Calculated properties

formula; space group; case; theory; remark; surface energy [J/m^2]
K16Hg5Te8 (201) surface; P4/mmm; -; r²SCAN+rVV10; may be polar; 0.3
Sc2MnAl3; R-3m; (10-11) surface; r2SCAN; -; 1.6
Y3BiO7 (011) surface; Cmcm; -; r2SCAN; -; 0.9
Ca4MnSi3 (213) surface; I4/mcm; -; r2SCAN; -; 0.8